α-alumina [R-3c], S incorporated on the O sublattice, charge state q = 0 | GGA-PBEsol | on-site force constant of S (softest direction): 11.8 eV/Å² | on-site force constant of S (intermediate direction): 27.8 eV/Å² | on-site force constant of S (stiffest direction): 38.3 eV/Å²